First-principles data

With hybrid DFT (HSE06), we obtain for a nearest-neighbor W_Hf–Si_Hf pair in ordered Hf₀.₅Zr₀.₅O₂ in Pc, monoclinic (polar orthorhombic phase, Hf and Zr in alternate (001) planes, charge -1, spin 3/2, about C1 symmetry, nucleus: W with 6 O at 2.06 to 2.18 Å, part of the defect and with the most spin) (remark: transition-metal guests' couplings missed their lab check; the orbital term is left out, and may be large; the isotropic part lacks core polarization; in a test radical the isotropic part was over 25% off the all-electron value) an axial ¹⁸³W hyperfine coupling b (A∥ = a + 2b) of 2.54 MHz.

With r2SCAN on HSE06 geometries, we obtain for a nearest-neighbor W_Hf–Mg_Hf pair in monoclinic hafnium(IV) oxide (charge -1, spin 1/2, about C1 symmetry, nucleus: W with 7 O at 1.86 to 2.22 Å, part of the defect and with the most spin) (remark: transition-metal guests' couplings missed their lab check; the orbital term is left out, and may be large; the isotropic part lacks core polarization; in a test radical the isotropic part was over 25% off the all-electron value) an axial ¹⁸³W hyperfine coupling b (A∥ = a + 2b) of -29.3 MHz.